First-principles data

| compound | symmetry | system | functional | remark | result |
|---|---|---|---|---|---|
| Co3RuBe4 | Fmm2, #42 | gap: HSE06, wavelength: 248, period: 100, width: 30, height: 150 | r2SCAN, with independent particles | - | n (film, λ = 248 nm) 1.50; extinction coefficient k of the film at 248 nm 1.87 |
| MgPd5S | P4/mmm, #123 | - | DFT (r2SCAN) | - | theoretical density 9.16 g/cc; signed distance to the hull of all other phases (positive above) 30 meV per atom; crystal binding energy relative to isolated atoms 4.04 eV per atom; Fermi-level density of states 0.35 per eV per atom |
| Zn2Mo3O8 | P6_3mc, #186 | (10-12) slab | DFT (r2SCAN) | may be polar | surface energy σ 1.41 J m-2 |
| ScSbO4 | I41md | - | DFT (r2SCAN) | - | r2SCAN full-QHA average linear CTE at room temperature 3.8 ppm/°C; fraction of the positive contribution to thermal expansion canceled by modes with negative Grüneisen parameters at room temperature (r2SCAN) 15 %; r2SCAN lattice thermal conductivity to linear CTE ratio κ_L/α at room temperature 5.22 MW/m |
| Sr3Eu3Mg2Si4O16 | P2/c, #13 | - | DFT (r2SCAN) | - | enthalpy of formation -3.23 eV per atom |
| RbNaNb2Se4 | P-3m1, #164 | - | r2SCAN+rVV10, without spin-orbit coupling, averaged at 300 K, over all directions | - | ⟨m_h*⟩ 0.63 m_0 |
| InGaSe3 | P6_1, #169 | - | r2SCAN+rVV10 | - | theoretical density 5.26 g/cc; signed distance to the hull of all other phases (positive above) -10 meV per atom; crystal binding energy relative to isolated atoms 3.44 eV per atom |
| Mg2GeS3 | P-3m1, #164 | - | DFT (r2SCAN) | - | bulk modulus B_0 76 GPa |
| oxygen difluoride (OF2) | Aea2, #41 | - | BSE on r2SCAN | - | F K-edge XLD 4.62 Mb; energy of the first F K-edge peak below the conduction band minimum (BSE) 8.6 eV |
| Sr2RuH6 | Fm-3m | - | r2SCAN+rVV10 | - | rigidity modulus 36 GPa; Young's modulus E 88 GPa |
| Mg5Sn3(CN2)2N6 | R-3m, #166 | - | DFT (PBEsol) | - | bulk modulus B_0 147 GPa |
| MgAgSb | I-4c2 | (001) surface | r2SCAN+rVV10 | - | surface energy σ 0.66 J m-2 |
| TmSiO | R-3m, #166 | - | DFT (r2SCAN) | - | theoretical density 7.18 g/cc |
| Fe7Ge | Im-3m, #229 | - | DFT (r2SCAN) | - | net magnetic moment μ 2.26 μB/atom |
| Be19CrO20 | P-3m1, #164 | - | r2SCAN+U | - | theoretical energy gap 0.00 eV |
| CrWO4 | C2/m, #12 | - | hybrid DFT (HSE06) | - | enthalpy of formation -2.19 eV per atom |
| CaGa6As6 | R-3m | - | DFT (r2SCAN) | - | net magnetic moment μ 0.00 μB/atom |
| Li3UF6 | P4/nmm, #129 | - | r2SCAN+U | - | bulk modulus B_0 77 GPa |
| LuBe2(BO3)2(OH) | C2 | - | r2SCAN+rVV10 | - | enthalpy of formation -2.83 eV per atom |
| SnGeO3 | R-3 | - | hybrid DFT (HSE06) | - | valence band complexity factor N_v*K* from HSE06 1.2; hole mass m_h along the lowest-mass direction with the HSE06 hybrid functional 0.33 m_0; maximum effective mass of holes over all directions with the HSE06 hybrid functional 0.90 m_0; minimum vertical separation between the two highest valence bands near the VBM (HSE06) 2.48 eV; assured hole Fermi surface complexity factor (HSE06) 1.2; assured HSE06 hole DOS effective mass 0.63 m_0 |
| AgCdTiNbO6 | R3 | - | hybrid DFT (HSE06) | - | enthalpy of formation -2.13 eV per atom |
| Al2Ge2S7 | Pmn2_1, #31 | - | DFT (r2SCAN) | - | volume 25.6 A^3/atom |
| ScMnCo4Al2 | P4/mmm | - | DFT (PBEsol) | - | maximum local magnetic moment 2.56 μ_B; volume magnetization μ_0M 0.49 T; abs((N_↑ − N_↓)/(N_↑ + N_↓)) at E_F 91 %; FM stabilisation energy against the most favourable competing order 91 meV per magnetic atom |
| CrMo7Te16 | P-6m2, #187 | - | r2SCAN+rVV10 | - | enthalpy of formation -0.28 eV per atom |